Calculated properties

HISS run on interstitial C near the interface of SiO2 on 4H-SiC(1-100), 1.1 Å into the amorphous SiO2 from interface 1, bonded to 1 C + 1 O at charge +2, bonded to 1 O + 2 Si at charge -2, Fermi level at the VBM of 4H-SiC, against graphite (remark: one site in one model; includes a wider rearrangement of the stack; its rebonding leaves an atom further out short of a bond; the defect moves or rebonds away from this site; its depth differs with its charge; not checked against measurements) finished: E^f (q = +1) = 2.10 eV
HSE06 run on germanium (Ge), (C_{Ge}–V_{Ge}) defect complex, at the measured lattice, charge -2, spin 1, about Cs symmetry, nucleus: Ge with 4 Ge at 2.46 to 2.49 Å, 7.11 Å from the atom with the most spin, mean of 2 alike finished: Voronoi spin population of the atom = 0.038 electrons, s-projected spin magnetization within the atom's PAW sphere = 0.003 electrons, l = 1 component of the spin population in the atom's PAW sphere = 0.020 electrons, d-projected spin magnetization within the atom's PAW sphere = 0.001 electrons
G0W0@ωB97X-D3(BJ)//ωB97X-D3(BJ) run on gaseous W(C2H4)(CO)4, name: tetracarbonyl(ethylene)tungsten (remark: not checked against measurements) finished: binding energy of occupied level 7 counted down from the HOMO, degenerate levels counted once = 14.5 eV, binding energy of occupied level 8 counted down from the HOMO, degenerate levels counted once = 14.6 eV, binding energy of occupied level 9 counted down from the HOMO, degenerate levels counted once = 15.1 eV, binding energy of occupied level 10 counted down from the HOMO, degenerate levels counted once = 15.2 eV, binding energy of occupied level 11 counted down from the HOMO, degenerate levels counted once = 15.8 eV, binding energy of occupied level 12 counted down from the HOMO, degenerate levels counted once = 15.9 eV
r2SCAN+rVV10 run on freestanding ZrO2 membrane with (101) faces and 6 cation layers, derived from the tetragonal P42/nmc polymorph, orientation indexed to a 3.6 × 3.6 × 5.2 Å cell, clean slab, 1 substitutional Y at Zr sites with 1 interstitial H in each 45 Å² lateral cell, dopants in cation layer 1 from the surface (remark: not checked against measurements) finished: mean bond-vector displacement upon doping in cation plane 1 from the face nearest the dopants = 0.22 Å, mean bond-vector displacement upon doping in cation plane 2 from the face nearest the dopants = 0.09 Å, mean bond-vector displacement upon doping in cation plane 3 from the face nearest the dopants = 0.03 Å, mean bond-vector displacement upon doping in cation plane 4 from the face nearest the dopants = 0.01 Å, mean bond-vector displacement upon doping in cation plane 5 from the face nearest the dopants = 0.01 Å, mean bond-vector displacement upon doping in cation plane 6 from the face nearest the dopants = 0.01 Å
r2SCAN run on amorphous In-Ga oxide (In:Ga = 1:5), 14 O atoms (those within 4 Å of the defect) at an O vacancy (charge +2; the missing O was bonded to 3 Ga; nearest metals Ga at 1.8 Å, Ga at 2.0 Å, Ga at 2.3 Å, Ga at 2.5 Å and Ga at 3.2 Å) (remark: not checked against measurements; a learned potential made the glass; includes a lasting rearrangement of the glass; without the cell's charged background, about 0.2 eV higher per unit of positive charge) finished: site-averaged initial-state O 1s CLBE shift relative to the same sites without the defect = 0.20 eV
PBEsol run on α-cristobalite SiO2(101) with 4.9 single silanols per nm², band of the O-H stretch of hydrogen-bonded OH bonded to Si and Zr (one mode per cell) at the reacting site after the step O-SiMe3* + ZrCl4 → O-ZrCl3* + SiMe3Cl (earlier: SiMe3(NMe2) binds at O-H and loses NMe2 as HNMe2), 1.6 nm² cell (remark: the product may have lower forms) finished: average length of the stretching bonds = 0.996 Å
optB88-vdW//rev-vdW-DF2 run on step in which adsorbed CH3C and adsorbed O react to give adsorbed CH2C and adsorbed OH on Ir(100) (remark: not checked against measurements) finished: ΔE_rxn (species adsorbed separately) = 0.12 eV
RPBE run on single Ge adatom on θ-TaN(0001), with a full layer of NH in the places of the next N (remark: the same calculation in r2SCAN+rVV10 missed its lab check on barriers; an idealized termination) finished: lowest hopping diffusion barrier = 0.447 eV
HSE06 run on V_O near the SiO2/Si(111) interface, 2.2 Å from interface 2 in a-SiO2, coordinated by 2 Si (remark: one site in one model; shallow levels aren't counted) finished: charge state stable for all Fermi levels in the Si band gap = 0.00 e
PBEsol on HSE06 geometries run on diamond cubic Si in Fd-3m, Zn on Si's site next to interstitial Cr, charge +1, spin 3/2, about C3v symmetry, nucleus: Si with 4 Si at 2.35 to 2.37 Å, 6.03 Å from the atom with the most spin, mean of 6 alike (remark: may be spin-contaminated; the isotropic part lacks core polarization) finished: ²⁹Si a_iso = 1.04 MHz, ²⁹Si anisotropic HFCC A_aniso (A∥ = A_iso + 2A_aniso) = 0.53 MHz
r2SCAN run on perfect CsCl-structured IrAl, uniaxial tensile strain perpendicular to (112) at 0 K, no Poisson contraction or shear, minimal cell precluding slip, positive in tension finished: normal stress under 0% tensile strain = 0.1 GPa, normal stress under 3% tensile strain = 11.2 GPa, normal stress under 6% tensile strain = 18.9 GPa, normal stress under 9% tensile strain = 24.9 GPa, normal stress under 12% tensile strain = 29.0 GPa, normal stress under 15% tensile strain = 31.6 GPa
transition-state theory on r2SCAN+rVV10 with PBEsol's prefactor run on a single Sn adatom at a close-packed step of Ta(110) (remark: this method missed its lab check on barriers; the slab's magnetism may be an artefact) finished: Γ_edge per path for hops along the step foot at 25 °C = 290000 s⁻¹, Γ_edge per path for hops along the step foot at 100 °C = 6.9e+06 s⁻¹, Γ_edge per path for hops along the step foot at 250 °C = 2.6e+08 s⁻¹, Γ_edge per path for hops along the step foot at 400 °C = 1.9e+09 s⁻¹
rev-vdW-DF2 run on bare RuAl(110), ordered monolayer of the amine C6H7N (R-NH2 → RNH2*, R = phenyl), 3.99 molecules per nm², 2 per cell (remark: this kind of calculation missed its lab check; r2SCAN+rVV10's magnetism here may be an artefact) finished: adlayer thickness from the outermost atom of the uncoated surface to that of the adsorbates, disregarding hydrogen = 4.8 Å
BEEF-vdW on rev-vdW-DF2 geometries run on bare Ti(0001) substrate, ordered monolayer of the phosphonic acid C8H19O3P (R-PO(OH)2 → RPO3H* + ½ H2, R = octyl) (remark: not checked against measurements; r2SCAN+rVV10's magnetism here may be an artefact; a small difference, which magnifies errors; at one density or more, without spin, though the layer may be magnetic; at one density or more, a packing with broken molecules is lower, so the layer may not last) finished: reaction energy per additional molecule as coverage goes from 3.85 to 4.49 nm⁻² (negative if favourable) = -3.8 eV
rev-vdW-DF2 run on H2 adsorbed on Si-terminated tetragonal MoSi2(112) precovered with 8.1 Cl per nm², 1.24 nm² cell (remark: the surface itself rearranges; the layer rearranges into a lower form than its reference; may include a further rebuilding of the surface) finished: sum of net atomic Bader charges over the adsorbate = 0.00 e, adsorption-induced work function shift Δφ = 0.01 eV, highest adsorbate normal-mode frequency (harmonic approximation) = 4281 cm^-1
r2SCAN run on hafnium nitride (HfN) in Fm-3m, F dopant at an N lattice site, cation-plane coherent TB on (111), (remark: not checked against measurements; the reference site may not be converged) finished: segregation energy at the site closest to the fault plane (negative = bound) = 0.031 eV, minimum segregation energy among sites near the fault, negative if attractive = -0.007 eV, change in fault energy per 1% of sites, estimated for a dilute random solid solution = 4.9 mJ/m²
r2SCAN run on amorphous InGaZnO4 (cooled at 3 K/ps), O atom (bonded to 4 In at 2.10 to 2.27 Å), defect-free, quenched sample 6 (remark: such values missed their lab check; a learned potential made the glass) finished: ¹⁷O C_Q = 0.94 MHz, electric field gradient asymmetry parameter = 0.51
HSE06 run on zinc oxide (ZnO), (Ag_{Zn}–V_{Zn}) defect complex, charge 0, spin 1/2, about Cs symmetry, nucleus: O with 4 Zn at 1.97 to 1.98 Å, 2.98 Å from the atom with the most spin, mean of 2 alike finished: isotropic hyperfine interaction with the oxygen-17 nucleus = -4.02 MHz, anisotropic part b of the ¹⁷O hyperfine interaction (A∥ = a_iso + 2b) = -5.41 MHz, e²qQ/h for ¹⁷O = -0.45 MHz, asymmetry parameter η = 0.45, Voronoi spin population of the atom = 0.028 electrons, s-projected spin magnetization within the atom's PAW sphere = 0.001 electrons
HSE06 on r2SCAN geometries run on amorphous indium gallium zinc oxide with an atomic ratio of In:Ga:Zn = 10:1:1, O atom (bonded to 3 In and 1 Ga; to 2 In and 1 Ga without the defect; 2.65 Å from the defect) at interstitial H (charge -1; as a hydroxyl; nearest metals Ga at 2.4 Å, In at 2.6 Å, In at 2.7 Å, In at 2.7 Å and In at 3.2 Å) (remark: such values missed their lab check; a learned potential made the glass; metals trap two of the electrons, and in HSE06 such forms are almost never as stable as charge +1; includes a lasting rearrangement of the glass) finished: ¹⁷O C_Q = 3.15 MHz
LAK ΔSCF on r2SCAN geometries run on amorphous In2O3, In atom (neighbours O at 2.01, 2.10, 2.15, 2.22 and 2.51 Å; nearest metal In at 3.15 Å; 2.44 Å from the defect) at an O vacancy (charge +2; the missing O was bonded to 3 In; nearest metals In at 2.1 Å, In at 2.2 Å, In at 2.4 Å, In at 2.8 Å and In at 3.3 Å) (remark: not checked against measurements; a learned potential made the glass; without the cell's charged background, about 0.2 eV higher per unit of positive charge) finished: In 3d core-level binding energy shift relative to the In average in the defect-free film = 0.60 eV
HSE06 ΔSCF on r2SCAN+rVV10 geometries run on hydroxylated m-HfO2(-111) slab with 2.3 singly coordinated and 2.3 bridge-bonded OH groups per nm² of surface, C atom (in C4FeO4; bonded to O and Fe; one of 4 alike) of the adsorbed product of the step Fe(CO)5 → Fe(CO)4* + CO, θ = 0.76 nm⁻² (remark: its lab check passed, but had no case like this; the product may have lower forms; less sure, as electrons probably drifted into a level that the hole pulls down) finished: C 1s BE (vs. E_vac of the adsorbate-free surface, one-point calibration to experiment) = 292.54 eV
r2SCAN+rVV10 run on adsorbate-free Ru(0001), band of the bend of CH bonded to two C and Ru (mixed with the C-C stretch of CH bonded to two C and Ru; the 3rd highest in wavenumber of 7 such; one mode per cell) at the reacting site after the step C5H5* → C5H4* + H* (earlier: Cp is adsorbed alone), A_cell = 1.0 nm² (remark: the product may have lower forms) finished: relative contribution of the named vibration to the band = 77 %
r2SCAN run on zirconium diboride (ZrB2) in P6/mmm, platinum diffusing by the vacancy mechanism, Zr-site substitutional–vacancy pair, vacancy also on the Zr site finished: QTAIM (Bader) net atomic charge of Pt at the saddle point = -0.67 e, m_Pt at the TS = 0 μ_B, transition-state relaxation volume = 2.9 Å3, nearest platinum-boron distance at the transition state = 2.23 Å, nearest platinum-zirconium distance at the transition state = 2.72 Å
ωB97M-V//r2SCAN+rVV10 run on aniline adsorbed on hydroxylated MgO(111), with 13.1 bridging OH per nm², adsorbed without dissociation, 1.09/nm² (remark: not checked against measurements) finished: E_slab+ads − E_slab − E_ads,free = -0.61 eV
HISS run on Cl_O in amorphous In-Ga-Zn-O (In:Ga:Zn = 4:2:3), in place of an O atom that had three In nearest neighbors at 2.07, 2.10 and 2.17 Å (remark: a learned potential made the glass; not checked against measurements; one site in one model) finished: Fermi level, counted upwards from the conduction band minimum, at which the ion takes two electrons and parts into a neutral O vacancy and a distant ion (charge +1) = 0.41 eV
PBE0-D3(BJ)/SMD//B3LYP-D4 run on reaction of the F⁻ anion with the silicon nitride model compound SiF3-N(SiH3)2 to break the Si–N bond under aqueous conditions, plus 6 explicit H2O, etchant conc. 1 M, proceeding associatively on a path other than the lowest found (remark: this method missed its lab check; rough, as a constrained structure stands in for a saddle; ωB97M-V's Si-N barriers are far below those from measured etch rates) finished: Δ‡G at 25 °C (greatest increase from the reactants or any preceding local minimum) = 48.8 kJ mol⁻¹
r2SCAN ΔSCF on r2SCAN+rVV10 geometries run on hydroxylated monoclinic ZrO2(-111) surface (4.5 bridging OH/nm²), C atom (bonded to H and 2 C; one of 2 alike) of intact adsorbed pyrrole, θ = 0.75 nm⁻² (remark: its lab check passed, but had no case like this) finished: C 1s BE (vs. E_vac of the adsorbate-free surface, one-point calibration to experiment) = 289.12 eV
HSE06 on r2SCAN geometries run on In-Ga-O in the amorphous phase (In:Ga at. ratio 1:1), In atom (neighbours O at 2.11, 2.11, 2.13, 2.17, 2.27 and 2.37 Å; nearest metal In at 3.16 Å; 4.71 Å from the defect) at an O vacancy holding one H (charge 0; as H on metal; the missing O was bonded to 2 In and 1 Ga; nearest metals Ga at 2.0 Å, In at 2.0 Å, In at 2.1 Å, In at 3.7 Å and Ga at 3.7 Å) (remark: a learned potential made the glass; it may ionize in a larger cell; this form is never the stable one in HSE06) finished: s-projected atomic spin population (PAW sphere) = 0.005 electrons, p contribution to the atom's net spin in its projector augmented-wave (PAW) sphere = 0.002 electrons, d spin density integrated over the atom's PAW sphere = 0.001 electrons
r2SCAN+rVV10 run on Ho-substituted m-phase Hf0.5Zr0.5O2 (P21/c) with a Ho cation fraction of 12.5% and a compensating O-vacancy fraction of 3.12%, σ = 0, single SQS configuration, Hf14Zr14Ho4O62 (remark: not checked against measurements) finished: min(apc, bpc, cpc) = 5.157 Å, length of the middle pseudocubic axis = 5.219 Å, largest pseudocubic lattice parameter = 5.310 Å
HSE06 on r2SCAN geometries run on In-Zn-O in the amorphous phase (In:Zn at. ratio 1:1), O atom (neighbours Zn at 1.93 Å (which has 4 O), Zn at 1.95 Å (4 O), Zn at 2.17 Å (4 O), In at 2.20 Å (5 O); 2.61 Å from the defect) at an O vacancy (charge +2; the missing O was bonded to 1 In and 3 Zn; nearest metals In at 1.9 Å, Zn at 2.2 Å, Zn at 2.6 Å, Zn at 3.0 Å and Zn at 3.3 Å) (remark: such values missed their lab check; a learned potential made the glass; includes a lasting rearrangement of the glass) finished: ¹⁷O C_Q = -3.75 MHz, electric field gradient asymmetry parameter = 0.45
binary-encounter-Bethe (BEB) theory on Hartree-Fock orbitals with an ωB97M-V threshold run on gaseous AsH2(vinyl), name: vinylarsine (remark: this method missed its lab check) finished: peak electron-impact total ionization cross section (TICS) = 9.54 Å²
r2SCAN run on Ga-Zn-O in the amorphous phase (Ga:Zn at. ratio 1:1), O atom (bonded to 2 Ga and 2 Zn; 3.29 Å from the defect) at interstitial H (charge -1; as a hydroxyl; nearest metals Zn at 2.2 Å, Zn at 2.5 Å, Ga at 2.7 Å, Ga at 2.8 Å and Ga at 3.0 Å) (remark: such values missed their lab check; a learned potential made the glass; metals trap two of the electrons; the sign means little, as η is near 1) finished: ¹⁷O C_Q = -2.96 MHz, electric field gradient asymmetry parameter = 0.91